Q: What does PBE0 give for tetragonal BaTiO3 (P4mm, No. 99)?
A: The calculated bandgap energy is 4.00 eV.
As measured, BaTiO3 (P4mm) has a band gap of 3.1 eV (single crystal).

Task: estimate the PET-OMat-S (machine-learned potential) result for Na3Cr3GeO8 (P2/m) (+1% uniaxial strain along [010]).
Answer: strain energy per atom 0.871 meV/atom and uniaxial tensile stress (negative in compression) 2.458 GPa

Task: estimate the PBEsol result for BaSrHfTiO6 (P4/nmm, No. 129) (-2.25% biaxial strain in the (001) plane).
Answer: atomic volume 12.8 Å³/atom

Task: estimate the GFN1-xTB (tight binding) result for PbSi4C5 (R3m, No. 160).
Answer: calculated bandgap energy 1.63 eV

Task: estimate the PBE result for ordered Ge0.125Si0.875 (R3m, No. 160).
Answer: directionally averaged hole effective mass (harmonic mean) 0.201 m0

Task: estimate the PBEsol result for ordered Cd0.5Zn0.5S (P3m1, No. 156) (-2% biaxial strain in the (11-20) plane).
Answer: out-of-plane strain normal to (11-20) 2.226 %

Task: estimate the PBE result for MnZnS2 (Cm) (-0.75% biaxial strain in the (001) plane).
Answer: maximum local spin moment 4.116 Bohr magnetons

Q: What does EAM (force field) give for Au?
A: The bulk modulus B_0 is 181 GPa.
Experiment gives Au (Fm-3m) a bulk modulus of 173.2 GPa (298 K, isothermal).